Calculated properties

DFT (PBE) gives Li4Ta5Os4Al3 [P-43m] a theoretical density of 12.20 g/cm³, a ΔE vs. competing phases of 11 meV/atom, a cohesive energy (E_coh) of 6.03 eV per atom and a total density of states (TDOS) at EF of 0.69 per eV per atom.
DFT (r2SCAN) predicts that Be6B2O9 [P1] has a theoretical density of 3.10 g/cm³, a ΔE vs. competing phases of 26 meV/atom and a cohesive energy (E_coh) of 6.41 eV per atom.
DFT (r2SCAN) predicts that YMn3O6 [C2/m] has a theoretical density of 5.05 g/cm³, a ΔE vs. competing phases of 63 meV/atom and a cohesive energy (E_coh) of 5.60 eV per atom.
DFT (PBE) gives NaMnTiI7 [Cmc2_1] a theoretical density of 2.75 g/cm³, a ΔE vs. competing phases of 69 meV/atom and a cohesive energy (E_coh) of 2.65 eV per atom.